[harmonic transition-state theory on rev-vdW-DF2] reaction Mo(PhMe)2* → Mo(cyclo[C(CH2)CHCHCHCHCH])(PhMe)* + H* on Mo(110) precovered with 9.1 O per nm², 1.75 nm² surface supercell (remark: this method missed its lab check on clean surfaces' barriers; the barrier may be too high, as the path starts above the reactants' lowest state; the layer rearranges into a higher form than its reference, and a lower one may exist; any barrier to entering the layer is left out): log10(reaction probability per collision from the gas) at 300 °C, site blocking by the layer ignored = -0.2
[harmonic transition-state theory on rev-vdW-DF2] reaction IrCp(CO)2* → Ir(CO)2* + (Cp)* on Ir(111) precovered with 3.7 NH per nm², 1.61 nm² surface supercell (remark: this method missed its lab check on clean surfaces' barriers; the layer has a lower arrangement that the search missed; the search may have missed a lower arrangement of the layer; may be too fast, as any rise to the separated fragments isn't counted): log10(reaction probability per collision from the gas) at 300 °C, site blocking by the layer ignored = 0.0
[harmonic transition-state theory on r²SCAN+rVV10//rev-vdW-DF2] the reaction CH3CH(CH3)OH* → CH3C(CH3)OH* + H* on Ru(0001) precovered with 2.9 CH2CHCH2 per nm², 1.02 nm² cell (remark: the same calculation in rev-vdW-DF2 missed its lab check on clean surfaces' barriers; any barrier to entering the layer is left out; may be too fast, as any rise to the separated fragments isn't counted): log10(reaction probability per collision from the gas) at 300 °C, site blocking by the layer ignored = -4.6
[harmonic transition-state theory on RPBE//rev-vdW-DF2] the reaction CH3OH* → CH2OH* + H* on Rh(111) precovered with 1.9 (Cp) per nm², 1.57 nm² cell (remark: any barrier to entering the layer is left out): log10(reaction probability per collision from the gas) at 300 °C, site blocking by the layer ignored = -11.1
[harmonic transition-state theory on optB88-vdW//rev-vdW-DF2] reaction Ti(N(CH3)2)2Cl2* → Ti(N(CH3)2)Cl2* + N(CH3)2* on Si-terminated C54-TiSi2(111) precovered with 17.6 Ti per nm², 1.36 nm² surface supercell (remark: the same calculation in rev-vdW-DF2 missed its lab check on clean surfaces' barriers; the program warned about an electronic state; may be too fast, as any rise to the separated fragments isn't counted): log10 of the reaction probability per incident gas molecule at 300 °C = 0.0